Ca on Al's site next to Ca on Al's site in wurtzite AlN (P63mc) (charge +1, spin 3/2, about C1 symmetry, nucleus: Ca with 5 N at 2.17 to 2.89 Å, part of the defect, 2.22 Å from the atom with the most spin) was studied in HSE06 (remark: the ground state is unsure; the isotropic part lacks core polarization), where its isotropic ⁴³Ca hyperfine coupling a equals -11.5 MHz and its anisotropic ⁴³Ca hyperfine constant b (A∥ = a + 2b) equals -2.39 MHz. Within DD-PBE0 on HSE06 geometries, Ca on Al's site next to Hf on Al's site in α-Al2O3 (R-3c) (charge +1, spin 1/2, about C1 symmetry, nucleus: Ca with 6 O at 2.06 to 2.41 Å, part of the defect, 4.07 Å from the atom with the most spin) (remark: the isotropic part lacks core polarization) is found to have an isotropic ⁴³Ca hyperfine coupling a of -13.2 MHz and an anisotropic ⁴³Ca hyperfine constant b (A∥ = a + 2b) of -3.54 MHz. A calcium-for-zirconium substitution paired with a vacancy on the oxygen sublattice in monoclinic ZrO₂ (P2₁/c, #14) (charge +1, spin 1/2, on the O site with 3 Zr at a mean 2.09 Å, about C1 symmetry, nucleus: Ca with 6 O at 2.21 to 2.33 Å, part of the defect, 2.27 Å from the atom with the most spin) was studied in DD-PBE0 on HSE06 geometries (remark: this charge is never the stable one; the isotropic part lacks core polarization), where its isotropic ⁴³Ca hyperfine coupling a equals 2.04 MHz and its anisotropic ⁴³Ca hyperfine constant b (A∥ = a + 2b) equals -0.66 MHz.